{"formula": "amorphous InGaZnO4 of low density (5.53 g/cm³)", "case": "O atom (bonded to 2 In, 1 Ga and 1 Zn at 1.87 to 2.53 Å), defect-free, quenched sample 4", "xc": "r²SCAN", "remark": "such values missed their lab check; a learned potential made the glass", "¹⁷O QCC (C_Q) [MHz]": 3.83, "EFG asymmetry parameter η": 0.37}